First-principles data

## Ir3CoRh4Mn4Si4 in P-43m, #215
hybrid DFT (HSE06) results
density of electronic states g(E) within roughly 0.4 eV on either side of the Fermi level: 0.154 states/eV per atom
spin polarisation in the vicinity of the Fermi level: 86.68 %
largest on-site spin moment: 4.000 μB

## Sn7Co2La3 in Cmmm, #65
DFT (r2SCAN) results
density of electronic states g(E) within roughly 0.4 eV on either side of the Fermi level: 0.578 states/eV per atom